Within RPBE//rev-vdW-DF2, the elementary step CH2CCHC* + * → CHCCHC* + H* on Ir(100) is found to have an activation barrier from the adsorbed reactant of 0.14 eV.
Within optB88-vdW//rev-vdW-DF2, the reaction RhCl(CO)2* → Rh(CO)2* + Cl* on Rh(211) precovered with 7.5 O per nm² (1.07 nm² cell) (remark: the same calculation in rev-vdW-DF2 missed its lab check on clean surfaces' barriers; the layer rearranges into a higher form than its reference, and a lower one may exist; the barrier may be too high, as the path starts above the reactants' lowest state) is found to have an activation barrier from the adsorbed reactant of 0.32 eV.